HSE06 hybrid DFT predicts that AlGaMgO₄ (space group #91) has a calculated energy gap of 5.60 eV. r2SCAN meta-GGA predicts that the PtPd₂Ge (011) surface (space group #62) (slab: large) has a r²SCAN ΔE_ads(H) of -0.59 eV, a r²SCAN ΔE_ads(S) of -1.10 eV and an E_ads(H) − E_ads(S) (r2SCAN) of 0.50 eV. G0W0 from r2SCAN (with r2SCAN's spin-orbit coupling added) predicts that AlLiGeSiN₄ (space group #82) has a calculated lowest direct G₀W₀ quasiparticle gap including SOC of 5.40 eV and a calculated energy difference between the lowest direct and fundamental quasiparticle gaps (G₀W₀ including spin–orbit coupling) of 0.27 eV. HSE06 hybrid DFT gives FeGe₁₆Si₆O₄₈P (space group #1) a calculated energy gap of 4.85 eV. r2SCAN meta-GGA gives Cs₂K₂Ge₄Ta₂O₁₅ (space group #5) a bulk modulus K of 49 GPa. r2SCAN meta-GGA predicts that CsYSc4Zr2N8 (space group R-3m) has a Wulff area fraction of the main facet family of 84 %, an elongation of the equilibrium morphology of 1 and an ECS sphericity of 0.43. r2SCAN+rVV10 gives Hf₃InS₆ (space group #166) a formation energy from the elements of -1.60 eV/atom. r2SCAN meta-GGA predicts that the Ga₆Cu₆Ta (101) surface (space group #71) has a NH₃ adsorption energy ΔE_ads in the molecular state from r2SCAN of -1.26 eV. r2SCAN+rVV10 gives AcTlTe₂ (space group #166) a mean surface energy of the equilibrium morphology of 0.39 J/m^2, a flatness of the minimum-surface-energy crystal shape of 1.61, an elongation of the equilibrium morphology of 1, an ECS sphericity of 0.85 and a ΔEf (5 nm particle) of -1.193 eV/atom. r2SCAN+rVV10 gives Ca2TeS (space group R-3m) a density ρ of 3.67 g cm⁻³, an energy relative to competing phases of 52 meV per atom and an E_coh of 4.66 eV/atom. r2SCAN meta-GGA predicts that PdAg2Se (space group Cmcm) has a total magnetic moment per atom of 0.00 μ_B/atom. r2SCAN meta-GGA predicts that Al₂Ca₅ (space group #72) has a volume per atom of 32.0 Å3/atom. r2SCAN+U+rVV10 gives VTiO₄ (space group #12) a volume per atom of 11.6 Å3/atom. the study of adsorption in HSE06+D4 (starting from r2SCAN's structures) gives the (001) surface of TiAl2 (space group C2/m) an E_ads(H) from HSE06+D4 of -0.65 eV, an E_ads(N) from HSE06+D4 of -1.70 eV and a difference in adsorption energies ΔE_ads(H) − ΔE_ads(N) from D4-corrected HSE06 of 1.05 eV. r2SCAN meta-GGA gives Hf₅N₆H₂ (space group #164) a volume per atom of 10.9 Å3/atom. r2SCAN meta-GGA predicts that Be₂Pt₃Lu (space group #191) has a modulus of rigidity of 104 GPa and an E-modulus of 263 GPa. r2SCAN+rVV10 gives ZrBaSeS₂ (space group #127) a volume per atom of 25.8 Å3/atom. r2SCAN meta-GGA gives AlZr (space group #166) a volume per atom of 19.1 Å3/atom. HSE06 hybrid DFT predicts that MoTl₂O₆ (space group #142) has a calculated energy gap of 1.45 eV. r2SCAN meta-GGA gives V₇YS₁₄ (space group #147) a density ρ of 3.39 g cm⁻³, an energy relative to competing phases of 31 meV per atom and an E_coh of 4.79 eV/atom. r2SCAN meta-GGA predicts that the CdCu₂Ge₃S₈ (11-1) surface (space group #5) (remark: perhaps lowered by a distortion) has a specific surface energy of 0.38 J/m^2. r2SCAN+U predicts that spinel nickel germanate has a total magnetic moment per atom of 0.00 μ_B/atom. r2SCAN+rVV10 gives La₄SbO₄Cl₂ (space group #139) a formation energy from the elements of -3.31 eV/atom. r2SCAN+rVV10 gives Sc2PdSb2 (space group R3m) a density ρ of 6.32 g cm⁻³, an energy relative to competing phases of 61 meV per atom, an E_coh of 4.77 eV/atom and a density of states at the Fermi level of 0.19 per eV per atom. r2SCAN meta-GGA predicts that the W₃Sn₂Na₂O₁₂ (211) surface (space group #199) (remark: perhaps lowered by a distortion) has a specific surface energy of 0.34 J/m^2. r2SCAN meta-GGA gives SrAu2O4 (space group I41/a) a stabilisation energy of the self-trapped hole relative to the delocalised hole of 0.07 eV and an ε_STH − ε_VBM of 0.42 eV. Measurements on AlCu (η2, C2/m) find a formation enthalpy of -39.9 kJ/mol. r2SCAN meta-GGA predicts that AlCu (space group #221) has a formation energy from the elements of -0.17 eV/atom. r2SCAN meta-GGA gives Ti3Ge (space group I4/mmm) a formation energy from the elements of -0.42 eV/atom. r2SCAN meta-GGA gives Sc₆Ba₂C₃Te₆ (space group #162) a volume per atom of 24.3 Å3/atom. r2SCAN meta-GGA gives a single copper impurity atom in Mo₂WC₃ (space group #189) a dissolution energy of copper of 3.96 eV, a Cu dissolution enthalpy under solute-saturated conditions of 3.96 eV, a misfit volume of Cu of -0.8 Å³ and a ΔH_sol(saturation) − ΔH_sol(elemental reference) of 0.00 eV. r2SCAN meta-GGA gives Pd₃Zr₃Sb₄ (space group #220) a total magnetic moment per atom of 0.00 μ_B/atom. In experiments on MoO3 (Pnma), the ionisation energy is 9.5 eV. r2SCAN+rVV10 predicts that the alpha-molybdenum trioxide (010) surface (space group #62) has a valence band maximum below the vacuum level of 8.87 eV.